DFT results

compound  symmetry  functional  remark  result
MgRhZn  Amm2, No. 38  r2SCAN meta-GGA  metallic, and in good metals electrons carry most of the heat  bulk modulus divided by modulus of rigidity 2.08; longitudinal sound velocity 5.22 km/s; speed of sound (transverse waves) 2.83 km/s; Debye velocity 3.16 km/s; Debye temperature T_D 385 K; κ_L,min 1.0 W/(m·K)
Al5CaIr2  Immm, No. 71  r2SCAN meta-GGA  -  intraband plasma frequency 4.61 eV; RMS Fermi velocity 5.87 ×10⁵ m/s; electrical resistivity times electron MFP 14.3 ×10⁻¹⁶ Ω m²; minimum plasma frequency 3.84 eV; plasma frequency along the direction where it is highest 5.54 eV; product of resistivity and electron mean free path along the most favourable axis 9.90 ×10⁻¹⁶ Ω m²